DFT-HSE06 gives the complex formed by a Hf-for-Al substitution and a C-for-O substitution in alpha-aluminum(III) oxide (charge 0, spin 1/2, about C1 symmetry, nucleus: C with 3 Al at 1.91 to 2.01 Å and 1 Hf at 2.05 Å, part of the defect and with the most spin) a smallest-magnitude principal value of the ¹³C hyperfine tensor of -13.2 MHz, a ¹³C hyperfine tensor eigenvalue with the second-largest absolute value of -14.2 MHz, an A(¹³C) principal value (largest in magnitude) of 181 MHz and a core contribution to A_iso(¹³C) of -73.2 MHz.

HSE06 ΔSCF on r2SCAN+rVV10 geometries gives a surface N atom (bonded to H and Si, and to Al of the adsorbate; level with the adsorbate-free surface's top heavy atom) beside the adsorbed product of the step N-H* + AlCl3 → N-AlCl2* + HCl on (101) facet of SiO2 in the α-cristobalite phase capped with 4.9 NH2 per nm² (areal coverage of 0.61 per square nanometer) (remark: its lab check passed, but had no case like this; one of several forms of this termination; the surface is metastable, as it has a lower form; the product may have lower forms) a N 1s binding energy (referenced to the vacuum level of the adsorbate-free surface, calibrated to one measured line) of 401.93 eV.

optB88-vdW on rev-vdW-DF2 geometries gives an ordered monolayer of the amine C6H7N (R-NH2 → RNH2*, R = phenyl) on bare Au(111) surface (coverage 3.43 molecules nm⁻², 1 per surface cell) (remark: this kind of calculation missed its lab check; such changes were mostly too negative; noisy by about 0.05 eV; without the herringbone reconstruction) a ΔΦ of -1.53 eV.

RPBE on r2SCAN+rVV10 geometries gives a shorted FeCAP made of (001)-oriented Pca21 HfO2 and (111)-oriented, titanium-terminated TiN electrodes (8 cation planes thick, rock-salt TiN strained to fit the film, abrupt single-domain model, polarization counted from cubic fluorite, with 1/2 O removed and 1/2 F added for each outermost cation at its top interface, polarized away from the top interface) (remark: not checked against measurements) a Δ(E_CBM − E_F) at the top interface relative to the stoichiometric termination of 0.17 eV.

BEEF-vdW on rev-vdW-DF2 geometries predicts that an ordered monolayer of the amine C10H6F17N (R-NH2 → RNH2*, R = 1H,1H,2H,2H-perfluorodecyl) on bare Pt(111) surface (coverage 2.5 molecules nm⁻², 1 per surface cell) (remark: not checked against measurements) has a grafting energy per molecule from the vapour onto the ungrafted surface (favourable when negative) of -1.67 eV and a bare-surface work function Φ_0 of 5.92 eV.

LAK on r2SCAN geometries predicts that an O atom (bonded to 3 In and 1 Zn; to 3 In without the defect; 3.60 Å from the defect) at an O vacancy (charge +2; the missing O was bonded to 3 In; nearest metals In at 1.9 Å, In at 2.1 Å, In at 3.0 Å, In at 3.6 Å and In at 3.7 Å) in amorphous ternary oxide containing indium and zinc in a mole ratio of 5 to 1 (remark: such values missed their lab check; a learned potential made the glass; includes a lasting rearrangement of the glass) has a ¹⁷O quadrupole coupling C_Q (eQV_zz/h) of 5.27 MHz.

transition-state theory on PBEsol predicts that Mn/Pd(111) (single adatom, B step, triangular microfacet) (remark: the same calculation in r2SCAN+rVV10 missed its lab check on barriers; only a scale, as the barrier is under 3 kT) has a hop frequency per pathway on the terrace at 250 °C of 2.2e+11 s⁻¹ and a hop frequency per pathway on the terrace at 400 °C of 3.7e+11 s⁻¹.

r2SCAN ΔSCF on r2SCAN+rVV10 geometries predicts that a Br atom (bonded to Ti; one of 4 alike) of intact adsorbed TiBr4 on silicon (100) surface (2×1) whose dimers each carry one hydrogen atom and one OH group, with all the groups on the same side of the row (areal coverage of 0.85 per square nanometer) (remark: not checked against measurements; the surface is metastable, as it has a lower form) has an initial-state component of the Br 3d5/2 binding energy shift with respect to Br bound to Ti in gaseous TiBr4 of -0.94 eV.